Computed values

Q: What does HSE06 give for As3Cd2Cs4Mg2P (Fmm2, no. 42)?
A: The computed direct gap E_g,dir is 1.331 eV.